We ran PET-MAD-S 1.6 (machine-learned potential) on CaPdBr6 in R-3 and found that its ΔEf is -1.12 eV per atom.

When WNbP2Cl2 in P-6m2, hexagonal is calculated with DFT-LDA (remark: doubtful: it includes the strain energy of another functional's geometry), the ΔEf is -0.19 eV per atom.